Calculated properties

## Ba₂Cl₃F₁₃ [No. 148]
r2SCAN meta-GGA results
net spin moment: 0.00 μB per atom

## Mo₂SrO₄ [No. 131]
r2SCAN meta-GGA results
net spin moment: 0.00 μB per atom